Computed values

DFT-HSE06 gives arsenic triselenide (space group P2_1/c) a theoretical layer band gap of 2.58 eV.
DFT-HSE06 predicts that C3H6CdO6 (space group C2/c) has a theoretical layer band gap of 6.05 eV.
DFT-HSE06 predicts that C6H8ClCuN2 (space group C2/c) has a theoretical layer band gap of 2.58 eV.
DFT-HSE06 predicts that Cl6InMn (space group C2) has a theoretical layer band gap of 1.70 eV.
DFT-HSE06 gives C17H13CuN3O6 (space group C2) a theoretical layer band gap of 3.28 eV.
DFT-HSE06 gives MgHF3 (space group P21/m) a theoretical layer band gap of 9.84 eV.
r²SCAN+rVV10 predicts that AgI4Sc (space group P2/m) has a theoretical layer band gap of 1.13 eV, a theoretical layer least direct gap of 1.13 eV and a theoretical layer band gap with spin-orbit coupling of 1.10 eV.
DFT-HSE06 predicts that C15H12CoN6O3 (space group P-1) has a theoretical layer band gap of 3.05 eV.